[DFT-r2SCAN] intermetallic YAgAl [Pnma]: bulk modulus K = 81 GPa
[DFT-PBEsol] Hf2FeIr2NiAl2 [P-4m2]: bulk modulus K = 209 GPa
[DFT-PBEsol] strontium zinc oxide (SrZnO2) [R-3m]: bulk modulus K = 65 GPa
[DFT-PBEsol] intermetallic FeIr4 [C2/m]: bulk modulus K = 328 GPa
[DFT-PBEsol] strontium scandium silver telluride (SrScAgTe3) [C2/m]: bulk modulus K = 46 GPa
[DFT (LDA)] tantalum niobium carbide (TaNb3C4) [Pm-3m]: bulk modulus K = 340 GPa
[SevenNet-0 (machine-learned potential)] InGa2NAsP [Pm]: bulk modulus K = 72 GPa
[DFT-r2SCAN] intermetallic NbRh2 [Fd-3m], lattice fixed to that of NbCo2: bulk modulus K = 630 GPa
[DFT-PBEsol] intermetallic Hf4Ru5Zn [P4/mmm]: bulk modulus K = 213 GPa
[DFT-PBEsol] lutetium fluoride (LuF3) [P6_3/m]: bulk modulus K = 82 GPa
[DFT-r2SCAN] cubic Laves phase HfFe2: bulk modulus K = 154 GPa
[DFT-r2SCAN] Ca3AsBrCl2 [P4/mmm], lattice fixed to that of Ca3PBrCl2: bulk modulus K = 46 GPa
[PET-OMat-S (machine-learned potential)] cadmium lead bismuth antimonide (CdPbBiSb) [I2_12_12_1]: bulk modulus K = 30 GPa
[DFT-PBEsol] intermetallic Ir5Sn2 [P4/mmm]: bulk modulus K = 214 GPa
[PET-OMat-S (machine-learned potential)] intermetallic Mn3Ni2Cu [P3m1]: bulk modulus K = 172 GPa
[DFT-r2SCAN] intermetallic Fe13CoIr2 [P4/mmm]: bulk modulus K = 203 GPa